First-principles data

Calculations on gaseous PMe2(NEtMe)⁺ (doublet, cation of: (ethylmethylamino)dimethylphosphine) with ωB97X-D3(BJ) yield a center-to-ligand P-C separation of 1.801 Å, a R_P–N of 1.646 Å, an angle subtended at P by two C atoms of 109 °, a minimum C-P-N angle of 109 ° and a largest ∠C–P–N of 110 °.